Within GFN1-xTB (tight binding), Ga2Al3BAs6 [P3m1] (shear strain of +0.75% between the [11-20] and [1-100] directions) is found to have a strain energy E_s of 0.098 meV per atom and a stress in shear of 0.212 GPa.